- MoSi2-type AlAu₂(100), d_slab = 8.3 Å: vdW-DF-cx work function 4.46 eV
- Co₄Fe₆NiPd (P4mm): WC (remark: doubtful: it includes the strain energy of another functional's geometry) formation energy -0.02 eV/atom
- Cd₂OSe(100) (Pnma), d_slab = 12.0 Å: DFT-PBEsol electron affinity 4.95 eV
- AlBaIrO₆ (P312), neutral Ar at an interstitial site (Arᵢ), 54-site supercell: r2SCAN+D3(BJ) calculated gap between filled and empty levels 0.000 eV
- Ru₂SnU₂ (P4/mbm): hybrid DFT (HSE06) calculated band gap 0.00 eV
- Bi2S2Te (R-3m), sheet, 2 layers: HSE06+D3 mean distance to the nearest neighbour 2.830 Å, height between the outermost atoms 16.86 Å, mean spacing of the layers 9.873 Å
- K₃N (P6₃/mcm), S substitutional on N (S_N), 1 out of 6: vdW-DF2 substitution energy -4.44 eV
- NbSiTa(110) (Fmmm), d_slab = 8.8 Å: optB88-vdW density of states within about 0.2 eV of the Fermi level 0.749 states/eV per atom
- HfK₂Li₂Se₄(010) (C2/m), d_slab = 4.0 Å: DFT (r2SCAN) electron affinity 1.89 eV
- InMg₂PtSr(100) (I4mm), d_slab = 13.1 Å: r2SCAN+SOC density of states within about 0.2 eV of the Fermi level 0.510 states/eV per atom
- ordered Rb₀.₅K₂.₅P(112̄0) (P3m1), d_slab = 8.5 Å: r2SCAN+D3(BJ)-ATM electron affinity 1.99 eV
- AgAu₅Ga₂ (I4/mcm), Pd substitutional on Ag (Pd_Ag), 1 out of 4: MACE-MPA-0 (machine-learned potential) substitution energy -0.13 eV
- Rh₆Ta₇(101̄1) (R3̄m), d_slab = 13.3 Å: hybrid DFT (HSE06) density of states within about 0.2 eV of the Fermi level 0.755 states/eV per atom
- TiIr4Al5 (P4/mmm), (110) surface, 8.3 Å film: DFT (r2SCAN) work function 4.88 eV
- HgSe₂Te₃Zn₄(112̄0) (R3m), d_slab = 4.2 Å: EV93 electron affinity 2.96 eV
- SrSnZnSb2 (Cmc21): MS-PBEl (remark: doubtful: it includes the strain energy of another functional's geometry) formation energy -0.40 eV/atom
- C₅Nb₂Ti₃(100) (C2/m), d_slab = 13.3 Å: DFT (r2SCAN) work function 3.88 eV
- A15 Mo3Si (Pm-3n), Ir substituting for Mo, 1 in 24: DFT (r2SCAN) density of states within about 0.4 eV of the Fermi level 0.499 states/eV per atom
- GaIr₃Si₄Y₂ (C222), Al substitutional on Si (Al_Si) (site 3 of 3), 1 out of 12: hybrid DFT (HSE06) density of states within about 0.4 eV of the Fermi level 0.359 states/eV per atom
- GaNiPtSc(112̄0) (P6̄m2), d_slab = 4.1 Å: DFT (r2SCAN) work function 4.35 eV
- Ba3Ga2Si4 (C2/m), (110) surface, 7.9 Å film: r2SCAN+SOC work function 3.21 eV
- Ba₂Bi₄CaLi₄Sr (C2/m): DFT (r2SCAN) volume 30.4 Å³/atom
- Ga₂GeSnY₃ (Cm): DFT (r2SCAN) mean distance from Ge to its 9 nearest neighbours 3.039 Å, mean distance from Sn to its 9 nearest neighbours 3.118 Å
- EuMg₂Sb₂ (P3̄m1), neutral Mg-on-Eu antisite (Mg_Eu), 30-site supercell: hybrid DFT (HSE06) net spin moment of the cell 35 μB, largest spin moment on one atom 6.990 μB